Simulation summary

| formula | symmetry | theory | absorptive part of the interband relative permittivity at 0.5 eV | absorptive part of the interband relative permittivity at 0.75 eV | absorptive part of the interband relative permittivity at 1 eV | absorptive part of the interband relative permittivity at 1.25 eV | absorptive part of the interband relative permittivity at 1.5 eV | absorptive part of the interband relative permittivity at 2 eV |
|---|---|---|---|---|---|---|---|---|
| tetragonal ZnPtIrV | P4mm, tetragonal | DFT (r2SCAN) | 65 | 42 | 41 | 42 | 42 | 30 |